First-principles data

Task: estimate the harmonic transition-state theory on RPBE//rev-vdW-DF2 result for the reaction AlH3(N(CH3)3)* → AlH2(N(CH3)3)* + H* on Al/Ni-terminated NiAl(110) precovered with 3.2 CH2CHCH2 per nm² (0.94 nm² surface supercell) (remark: may be too fast, as any rise to the separated fragments isn't counted).
Answer: log10 of the forward rate constant in s⁻¹ (200 °C) 11.1, log10 of the forward rate constant in s⁻¹ (300 °C) 11.4, log10 of the forward rate constant in s⁻¹ (400 °C) 11.7 and log10 of the reaction probability per collision from the gas (300 °C, if the layer doesn't block it) -6.3

Task: estimate the harmonic transition-state theory on rev-vdW-DF2 result for the reaction CNH* → NH* + C* on Mo/Si-terminated tetragonal MoSi2(110) (remark: this method missed its lab check on barriers).
Answer: log10 of the forward rate constant in s⁻¹ (200 °C) 1.1, log10 of the forward rate constant in s⁻¹ (300 °C) 3.2, log10 of the forward rate constant in s⁻¹ (400 °C) 4.7 and log10 of the backward rate constant in s⁻¹ (300 °C, per site at unit coverages) -6.7

Task: estimate the harmonic transition-state theory on r²SCAN+rVV10//rev-vdW-DF2 result for the reaction Ta(NH3)I4* → TaI4* + NH3* on N-terminated ε-TaN(10-11) (remark: the same calculation in rev-vdW-DF2 missed its lab check on barriers).
Answer: log10 of the forward rate constant in s⁻¹ (200 °C) 8.3, log10 of the forward rate constant in s⁻¹ (300 °C) 9.3, log10 of the forward rate constant in s⁻¹ (400 °C) 10.0 and log10 of the backward rate constant in s⁻¹ (300 °C, per site at unit coverages) 3.2

Q: What does harmonic transition-state theory on optB88-vdW//rev-vdW-DF2 give for the reaction iPr-dad* → 2 CH3CH(CH3)NCH* on Ni(111) (iPr-dad: 1,4-diisopropyl-1,4-diazabutadiene) (remark: the same calculation in rev-vdW-DF2 missed its lab check on barriers)?
A: The log10 of the forward rate constant in s⁻¹ (200 °C) is 8.2, the log10 of the forward rate constant in s⁻¹ (300 °C) is 9.1, the log10 of the forward rate constant in s⁻¹ (400 °C) is 9.7, the log10 of the backward rate constant in s⁻¹ (300 °C, per site at unit coverages) is 7.0 and the log10 of the reaction probability per collision from the gas (300 °C) is 0.0.